DFT results

Rb2NaAl3F12 [No. 11], absolute temperature 300 K; r²SCAN; cutoff frequency for 50% of the phonon heat transport in 100 nm grains 168 cm^-1; cutoff frequency for 90% of the phonon heat transport in 100 nm grains 541 cm^-1
DyCl3 [No. 63], absolute temperature 600 K; r2SCAN+rVV10; cutoff frequency for 50% of the phonon heat transport in 100 nm grains 53 cm^-1; cutoff frequency for 90% of the phonon heat transport in 100 nm grains 141 cm^-1
CuScS2 [Pnma], at 300 K; r²SCAN; cutoff frequency for 50% of the phonon heat transport in 100 nm grains 55 cm^-1; cutoff frequency for 90% of the phonon heat transport in 100 nm grains 213 cm^-1
SrMnGe [No. 129], absolute temperature 600 K; r2SCAN+rVV10; cutoff frequency for 50% of the phonon heat transport in 100 nm grains 82 cm^-1; cutoff frequency for 90% of the phonon heat transport in 100 nm grains 136 cm^-1
CaAlSiO4(OH) [P212121], at 300 K; r²SCAN; cutoff frequency for 50% of the phonon heat transport in 100 nm grains 109 cm^-1; cutoff frequency for 90% of the phonon heat transport in 100 nm grains 275 cm^-1
Cs3Sr2USe6 [C2/m], at 600 K; r2SCAN+rVV10; cutoff frequency for 50% of the phonon heat transport in 100 nm grains 33 cm^-1; cutoff frequency for 90% of the phonon heat transport in 100 nm grains 92 cm^-1
HfFeRuSn [No. 216], absolute temperature 600 K; r²SCAN; cutoff frequency for 50% of the phonon heat transport in 100 nm grains 103 cm^-1; cutoff frequency for 90% of the phonon heat transport in 100 nm grains 172 cm^-1
Na6ZnS4 [P63mc], at 300 K; r²SCAN; cutoff frequency for 50% of the phonon heat transport in 100 nm grains 50 cm^-1; cutoff frequency for 90% of the phonon heat transport in 100 nm grains 153 cm^-1
Sr6YRh(BO3)6 [No. 148], absolute temperature 300 K; r²SCAN; cutoff frequency for 50% of the phonon heat transport in 100 nm grains 57 cm^-1; cutoff frequency for 90% of the phonon heat transport in 100 nm grains 159 cm^-1
MgGaCrS4 [No. 74], absolute temperature 600 K; r²SCAN; cutoff frequency for 50% of the phonon heat transport in 100 nm grains 63 cm^-1; cutoff frequency for 90% of the phonon heat transport in 100 nm grains 219 cm^-1
distorted infinite-layer CaFeO2, absolute temperature 300 K; r2SCAN+U; cutoff frequency for 50% of the phonon heat transport in 100 nm grains 108 cm^-1; cutoff frequency for 90% of the phonon heat transport in 100 nm grains 287 cm^-1
NiAs-type NiSe, absolute temperature 600 K; r²SCAN; cutoff frequency for 50% of the phonon heat transport in 100 nm grains 100 cm^-1; cutoff frequency for 90% of the phonon heat transport in 100 nm grains 163 cm^-1